Simulation summary

Formula  Space group  System  Method  Remark  Isotropic part of the ⁷⁵As hyperfine interaction [MHz]  ⁷⁵As anisotropic HFCC (A∥ − A_iso)/2 [MHz]
zinc-blende GaAs  F-43m  Si on As's site next to Zn on Ga's site, charge -1, spin 1/2, about C3v symmetry, nucleus: As with 1 Zn at 2.43 Å and 3 Ga at 2.43 to 2.44 Å, 4.02 Å from the atom with the most spin, mean of 3 alike  r²SCAN on HSE06 geometries  the isotropic part lacks core polarization; in a test radical the isotropic part was over 25% off the all-electron value  29.4  13.3